interstitial hydrogen near the interface between amorphous La2O3 and the underlying amorphous SiO2, 1.6 Å into the amorphous La2O3 from interface 2, bonded to 1 La + 1 O at charge +1, bonded to 3 La at charge -1 by HISS (remark: one site in one model; shallow levels aren't counted) => stable charge state at the a-La2O3 VBM 1 e, stable charge state at the CBM of amorphous La2O3 -1 e
oxygen vacancy near the a-La2O3/a-HfO2 interface, 0.5 Å into the amorphous HfO2 from interface 1, at a site bonded to 2 Hf + 2 La by HISS (remark: one site in one model; shallow levels aren't counted; a lower structure may be missing) => stable charge state at the a-La2O3 VBM 2 e, stable charge state at the CBM of amorphous La2O3 -2 e